Simulation summary

A Zn atom (bonded to 5 O; to 4 O without the defect; 2.50 Å from the defect) at two interstitial H from a split H2 (charge 0; as one H on metal and a hydroxyl; the metals nearest to either H are In at 1.7 Å, Zn at 2.5 Å, Ga at 2.6 Å, In at 2.6 Å and Ga at 3.0 Å) in amorphous In-Ga-Zn oxide (In:Ga:Zn = 2:1:1) was studied in r²SCAN (remark: such values missed their lab check; a learned potential made the glass; the structure isn't a minimum in HSE06; the sign means little, as η is near 1), where its quadrupole coupling C_Q of ⁶⁷Zn equals -13.2 MHz and its field-gradient asymmetry η equals 0.91.